Compound & Space group & System & Functional & Result \\
\hline
Ba4GaO & Pmn21 & - & DFT-PBEsol & average volume per atom 38.1 Å³ per atom \\
tetragonal In8 Sr1 & I4/mmm & neutral strontium-on-indium antisite (next to 11 In and 1 Sr), 27-atom host supercell, In-rich regime & DFT-PBEsol & energy of formation 0.59 eV \\
monoclinic ordered Sn$_{0.5}$Ge$_{0.25}$Si$_{0.25}$ & Pm & bismuth replacing tin (site 4 of 6), 1 in every 12 substituted & DFT-r2SCAN & substitution energy E$_{sub}$ 0.79 eV \\
rhombohedral Co3 Ge2 & R$\bar{3}$m & (10$\bar{1}$1) surface, slab thickness = 4.2 Å & LDA+SOC & WF 4.94 eV \\
monoclinic Cs2 Se4 Sr1 Zn2 & C2/m & (010) surface, slab thickness = 4.2 Å & WC & ionisation energy 4.42 eV \\
orthorhombic SiS2 & Ibam & V substituting for Si, 1 in 12 & DFT-r2SCAN & net spin magnetization integrated over the cell 1 μB; maximum site-projected spin moment 0.983 μB \\
tetragonal Co3 Si1 & I4/mcm & (101) surface, slab thickness = 6.0 Å & DFT-PBEsol & WF 4.99 eV \\
monoclinic Pt1 Se4 Zr1 & C2/m & 2D slab, layer count 1 & HSE06+D3 & theoretical bandgap energy 1.30 eV \\